Compound & Symmetry & Case & Theory & Remark & Result \\
\hline
NiSi (nickel monosilicide) & Pnma & mode I cleavage on (001), MnP-type structure, axes b < a < c, cut between atomic planes 0.93 Å apart, with Si outermost on both sides, reconstructed in a cell of 5.11 × 6.69 Å & r²SCAN & not checked against measurements & relaxed work of separation W_sep for the lowest-energy structure found with r2SCAN (both surfaces combined) 3.85 J/m² \\
amorphous oxide of In and Ga in the atomic ratio 1:1 & - & O atom (bonded to 2 In and 1 Ga; 3.20 Å from the defect) at an O vacancy holding one H (charge +1; as H on metal; the missing O was bonded to 2 In and 1 Ga; nearest metals In at 1.8 Å, In at 2.0 Å, Ga at 2.8 Å, In at 3.6 Å and Ga at 3.7 Å) & HSE06 on r2SCAN geometries & such values missed their lab check; a learned potential made the glass; includes a lasting rearrangement of the glass & ¹⁷O quadrupolar coupling constant C_Q 5.53 MHz \\
clean (110) surface of NiAl & - & C atom (bonded to 2 H and 2 C) of intact adsorbed CpH, coverage 1.08 × 10¹⁴ cm⁻² & PBEsol ΔSCF on r2SCAN+rVV10 geometries & its lab check passed, but had no case like this & EB(C 1s) (EF = 0, calibrated to one experimental line) 284.93 eV \\
clean Ru(0001) vs. amorphous Ta2O5 with 4.7 OH/nm² & - & initial uptake of tricarbonyl(2,3-dimethylbutadiene)ruthenium with no inhibitor, P_prec = 10 Pa & transition-state theory on optB88-vdW//r2SCAN+rVV10 (no better than guessing on published processes) & r2SCAN+rVV10 missed its lab check on sticking probabilities; first steps on ideal surfaces, not a film's selectivity; one patch of a glass that a learned potential made; the limits are for a further step that takes 1 s or no time; the slab has a lower form; this approach missed its lab check on selectivity; uptake on Ru(0001) may be too high; uptake on Ta2O5 may be too low & minimum log10 ratio of the uptake rate on Ru(0001) to that on Ta2O5 at 150 °C 0.0; minimum log10 ratio of the uptake rate on Ru(0001) to that on Ta2O5 at 250 °C 3.1; minimum log10 ratio of the uptake rate on Ru(0001) to that on Ta2O5 at 350 °C 3.6; upper bound on log10 of the uptake-rate ratio, Ru(0001) to Ta2O5, at 150 °C 5.1; upper bound on log10 of the uptake-rate ratio, Ru(0001) to Ta2O5, at 250 °C 7.8; upper bound on log10 of the uptake-rate ratio, Ru(0001) to Ta2O5, at 350 °C 8.5 \\
amorphous oxide of In and Ga in the atomic ratio 3:1 & - & O atom (bonded to 2 In and 1 Ga; to 4 In without the defect; 2.30 Å from the defect) at an O vacancy holding one H (charge -1; as H on metal; the missing O was bonded to 4 In; nearest metals Ga at 1.6 Å, In at 2.2 Å, In at 2.3 Å, In at 2.6 Å and In at 3.7 Å) & LAK on r2SCAN geometries & such values missed their lab check; a learned potential made the glass; it may ionize in a larger cell; metals trap two of the electrons, and in HSE06 such forms are almost never as stable as charge +1 & ¹⁷O quadrupolar coupling constant C_Q 2.87 MHz \\
O-site C in free-standing SnO single layer & - & - & r2SCAN+rVV10 & such values missed their lab check & ε(0/-1) − Ev 1.50 eV; Ec − ε(0/-1) 1.91 eV; ε(0/-1) − E_vac -4.35 eV; ε(-1/-2) − Ev 2.80 eV; Ec − ε(-1/-2) 0.61 eV; ε(-1/-2) − E_vac -3.05 eV \\
cubic Sc2O3 & Ia-3 & interstitial Cr & r2SCAN with HSE06 band edges & a lower state may be missing; an unsure finite-size correction; a charge may not be stable & ZPL position for hole capture by a center of charge +2 3.19 eV; relaxation energy E_rel (hole capture, initial charge +2) 0.90 eV; mean energy of the phonons coupled to hole capture by a centre of charge +2 69 meV; Huang–Rhys factor S (lower bound, hole capture, q = +2) 13.0; classical barrier for nonradiative hole capture in charge state +2 1.45 eV; full width at half maximum of the emission band at room temperature for hole capture at charge +2 0.63 eV \\
oxygen vacancy (V_O) close to the interface between amorphous HfO2 and amorphous InGa3Zn2O8 & - & 2.0 Å into the amorphous HfO2 from interface 2, total charge +1, reaction: H in the O vacancy → the vacancy + H on a nearby anion & HISS + transition-state theory with a kT/h prefactor & one path at one site in one model; may include a change elsewhere in the stack; not checked against measurements & log10 of the ZPE-corrected forward rate constant in s⁻¹ at 125 °C -18.5; log10 of the ZPE-corrected forward rate constant in s⁻¹ at 400 °C -5.5 \\
bare TiN(100) & - & reaction MoO2Br2 → MoO2Br* + Br* at a full inhibitor layer of acetylacetone (enol) (bound by Hacac → C5H7O2* + ½ H2; 3.4 per nm²), 1.78 nm² cell & rev-vdW-DF2//r2SCAN+rVV10 & not checked against measurements & ΔE, separated reactants → adsorbed products -0.34 eV \\
amorphous InGaZnO_x (In/Ga/Zn molar ratio 2/2/1) & - & O atom (bonded to 1 In, 2 Ga and 1 Zn; 3.49 Å from the defect) at interstitial H (charge -1; as a hydroxyl; nearest metals In at 2.5 Å, In at 2.7 Å, Ga at 2.8 Å, In at 2.8 Å and In at 2.9 Å) & r²SCAN & not checked against measurements; a learned potential made the glass; metals trap two of the electrons, and in HSE06 such forms are almost never as stable as charge +1; without the cell's charged background, about 0.2 eV higher per unit of positive charge; with the core hole its sign may differ & initial-state contribution to the O 1s binding energy shift from the average over O atoms in the defect-free film -0.26 eV; initial-state contribution to the O 1s binding energy shift, referenced to the same atom with no defect present -0.18 eV \\
H-saturated Ge(100)-(2×1) dimer surface, one H per dimer atom & - & reaction Ge-H* + AlMe3 → Ge-AlMe2* + CH4 (ligand exchange on a hydrogen-ended surface), periodic surface cell, 1.28 nm² & transition-state theory on rev-vdW-DF2//r2SCAN+rVV10 & not checked against measurements & log10 r (r in s⁻¹ per free site), from the gas phase at 1 Torr and 100 °C -3.4; log10 r (r in s⁻¹ per free site), from the gas phase at 1 Torr and 200 °C -2.6; log10 r (r in s⁻¹ per free site), from the gas phase at 1 Torr and 300 °C -2.0; log10 r (r in s⁻¹ per free site), from the gas phase at 1 Torr and 400 °C -1.6; log10 k (s⁻¹) for barrier crossing from the adsorbed state, 100 °C 3.1; log10 k (s⁻¹) for barrier crossing from the adsorbed state, 200 °C 5.2 \\
gas-phase reaction Ta(OEt)5 + NH3 → Ta(NH2)(OEt)4 + EtOH & - & - & ωB97M(2)//PBE0-D3(BJ) & not checked against measurements; the saddle lies below the separated products; the barrier from the reactants' complex may be much higher & HTS − ΣH(separated reactants) at 298 K, one step 12.9 kJ/mol \\
HF2⁻-mediated Si–Ge bond breaking with NH4⁺ participation in the SiGe model compound SiH2(GeH3)-GeH3 in water & - & associative reaction path, 1 M etchant as a preformed complex, 3 added explicit waters & ωB97M-V/C-PCM//B3LYP-D4 & this method missed its lab check; in ωB97M-V/SMD it lies below a neighboring minimum, so is no barrier from that side & ΔG(isolated reactants → H-transfer TS4) at 25 °C 80.8 kJ/mol \\
Si0.5Ge0.5(100)-(2×1):H surface (initially one H per dimer atom) with HCl added at a coverage of 0.8 nm⁻² & - & recoil ejection of Cl from the surface, 4.99 eV Cl recoil perpendicular to and away from the surface, outermost site, 1 Cl–Si surface bond, cell area 1.22 nm², 0 K, one run & r2SCAN molecular dynamics & - & chlorine height increase Δh at 10.19 fs 0.51 angstrom; chlorine height increase Δh at 22.48 fs 1.04 angstrom; chlorine height increase Δh at 35.68 fs 1.51 angstrom; chlorine height increase Δh at 53.28 fs 2.01 angstrom; chlorine height increase Δh at 77.48 fs 2.54 angstrom \\
•Si≡Si_3 centre near the interface of Si(001)/SiO2/HfO2 & - & 0.6 Å into the Si from interface 4, the lower (001) face of Si against SiO2, total charge 0, reaction: Si-H + H2O → Si-OH + H2 & HISS & one path at one site in one model; an end point may not be fully relaxed; more than one step, with one saddle converged; the path dips below its start; not checked against measurements & Ea,fwd 1.82 eV \\
NaCl-type GaN with Er substituting 8.33% of the cations & - & fully relaxed Ga44Er4N48 supercell, one special quasi-random structure & PBEsol & the same calculation in r2SCAN+rVV10 missed its lab check & energy referenced to the wurtzite polymorph 713.4 meV per formula unit \\
silicon-I & - & substitutional Co impurity, charge state +1, free-carrier scattering neglected, defect concentration 1 × 10²⁰ cm⁻³ & HSE06 (partly with r2SCAN force constants) + T-matrix and Boltzmann transport & the same calculation in r2SCAN missed its lab check on dopants that give free carriers; from a small supercell, whose images affect the defect strongly & mean phonon relaxation rate due to defect scattering at 1 THz 0.12 ns⁻¹; mean phonon relaxation rate due to defect scattering at 1.5 THz 0.65 ns⁻¹; mean phonon relaxation rate due to defect scattering at 2 THz 2.7 ns⁻¹; mean phonon relaxation rate due to defect scattering at 3 THz 210 ns⁻¹; mean phonon relaxation rate due to defect scattering at 4 THz 95 ns⁻¹; mean phonon relaxation rate due to defect scattering at 6 THz 100 ns⁻¹ \\
CaSi2 & R-3m & Ca-Si divacancy & r2SCAN + transition-state theory with r2SCAN vibrations & this method missed its lab check on diffusion in compounds; uses lower magnetic states in which it wasn't relaxed & log10 of the basal-plane defect diffusion coefficient in cm²/s at 300 °C -7.2 \\
gaseous TaCl4(NHtBu) & - & name: (tert-butylamido)tetrachlorotantalum & ωB97M-V//ωB97X-D3(BJ) & - & anion relaxation energy (E_relaxed − E_neutral geometry) -0.44 eV \\
gas-phase reaction Pt(dmap)2 → Pt(dmap) + dmap & - & dmap: 1-dimethylamino-2-propoxo & CCSD(T)//PBE0-D3(BJ) & not checked against measurements & bond dissociation enthalpy, ΔH_298 551.7 kJ/mol \\
alpha-Al2O3 & R-3c & vacancy of Al, charge +3, spin 2, about C1 symmetry, nucleus: O with 4 Al at 1.89 to 2.05 Å, 4.46 Å from the atom with the most spin & PBEsol on HSE06 geometries & a lower, rearranged state exists; the state is in doubt; the ground state is unsure & isotropic ¹⁷O hyperfine constant A_iso -5.98 MHz; b(¹⁷O) in A∥ = a + 2b -10.2 MHz; quadrupolar coupling constant χ of oxygen-17 -2.27 MHz; Voronoi spin population of the atom 0.253 electrons \\
the aqueous oxidation of the Si-Si bond of Si(SiH3)2(OH)-SiH3 (a cluster model of silicon) by peracetic acid & - & 3 further explicit waters, etchant at 1 mol/L, multistep oxidation & LC-ωPBE-D3(BJ)/SMD//B3LYP-D4 & this method missed its lab check & Gibbs free energy of the reactant complex relative to the separated reactants at 25 °C 22.2 kJ/mol; free energy of the Si–O bond-forming transition state TS1 relative to the isolated reactants at 25 °C 90.6 kJ/mol; Gibbs energy of the addition intermediate at 25 °C measured from the isolated reactants 88.9 kJ/mol; Gibbs free energy of TS2 (Si–O bond formation, Si–Si and O–O bond cleavage) relative to the separated reactants at 25 °C 104.7 kJ/mol; Gibbs energy ΔG of the post-reactive complex relative to the reactants at infinite separation (25 °C) -497.9 kJ/mol \\
melt-quenched amorphous InGaZnO4 (quench rate 270 K/ps) & - & Ga atom (bonded to 4 O; 2.22 Å from the defect) at interstitial H (charge -1; as a hydroxyl; nearest metals Ga at 2.2 Å, Ga at 2.3 Å, Ga at 2.6 Å, Zn at 2.7 Å and Ga at 2.8 Å) & HSE06 on r2SCAN geometries & such values missed their lab check; a learned potential made the glass; metals trap two of the electrons, and in HSE06 such forms are almost never as stable as charge +1; includes a lasting rearrangement of the glass & C_Q (e²qQ/h) of ⁷¹Ga 10.5 MHz \\
electron-impact ion-pair formation from gas-phase Mo(N2) giving N2⁺ + Mo⁻ & - & - & PBE0-D3(BJ)//ωB97X-D3(BJ) & not checked against measurements & thermochemical threshold at 0 K 15.40 eV \\